DFT results

WMoCuAl5 (P4/mmm) was studied in DFT-PBE, where its density of states within about 0.4 eV of the Fermi level equals 0.160 states/eV per atom.
Within DFT (LDA), the neutral Ni self-interstitial in Ti6Ni7Ga16 (Fm-3m) (29-atom cell) is found to have a density of states within about 0.4 eV of the Fermi level of 0.459 states/eV per atom.
A neutral B interstitial in Pt (27-atom cell) was studied in DFT-PBEsol (remark: doubtful), where its density of states within about 0.4 eV of the Fermi level equals 1.406 states/eV per atom.
A Sb dopant on a S site in Cu2STe (P4mm) (25% Sb) was studied in DFT (LDA), where its density of states within about 0.4 eV of the Fermi level equals 0.504 states/eV per atom.